First-principles data

crystal & symmetry & system & theory & remark & result \\
\hline
InGa4Al2N7 & Cm & neutral Ga-on-Al antisite (site 1 of 2), 42-atom cell, from the pure elements & HSE06 & doubtful: it includes the strain energy of another functional's geometry & energy of formation 1.77 eV \\
Al₂Au₃NiZr₂ & No. 156 & titanium on the zirconium site (next to 6 Al, 7 Au and 1 Ni), with 12.5% titanium & HSE06 & - & density of states N(E) averaged over approximately E_F ± 0.4 eV 0.358 states/eV per atom \\
AlLaGe₂ & No. 164 & - & OFR2 & - & calculated bandgap energy 0.00 eV \\
MgPd5Ga2 & I4/mmm & - & MGGAC & - & density of states N(E) averaged over approximately E_F ± 0.4 eV 0.258 states/eV per atom \\
Y2IrNi & Fm-3m & (110) surface, 4.8 Å film & BLYP & - & E_vac − E_F 2.05 eV \\
Al₅Ni₂Co₅ & No. 5 & neutral cobalt antisite on the nickel site, 36-atom host supercell, chemical potentials taken from the elemental phases & r2SCAN & doubtful: it includes the strain energy of another functional's geometry & energy of formation 0.14 eV \\
GaAl₃Au₂Cu₂Ta₁₆ & No. 97 & - & r2SCAN & - & calculated bandgap energy 0.00 eV \\
V5Al & C2/m & Ta substituting for V (site 2 of 3), 1 in 20 & HISS & - & density of states N(E) averaged over approximately E_F ± 0.4 eV 0.538 states/eV per atom \\
InAu₄Sc₅ & No. 123 & - & r2SCAN & - & lattice constant a 3.386 Å; unit-cell parameter c 17.45 Å; mass density 9.359 g/cc; nearest-neighbor distance averaged over all atoms 2.937 Å; smallest interatomic separation 2.906 Å \\
WCo₁₂Mn₁₂Ge₁₁ & No. 189 & - & PBEsol+DMFT & - & maximum dynamically screened moment of a d shell in the paramagnetic state 2.787 μB; largest instantaneous d-shell magnetic moment 3.120 μB \\
Pt₂Co & No. 189 & copper on the platinum site (12-fold site), 1-in-18 replacement & MACE-MPA-0 (machine-learned potential) & - & energy of substitution 0.06 eV \\
TiHfS₂Se₂ & No. 12 & neutral hafnium antisite on the titanium site, 36-atom host supercell, chemical potentials taken from the elemental phases & rVV10 & - & energy of formation -0.60 eV \\